Simulation summary

- trigonal ZrMoSe3Te [P3m1]: r2SCAN+rVV10 lowest Γ-point phonon frequency excluding acoustic modes (imaginary reported as negative) 20.96 cm^-1
- SnSi6C7 [I-4m2]: rev-vdW-DF2 (remark: doubtful) hole effective mass mh* harmonically averaged over directions 0.640 m_e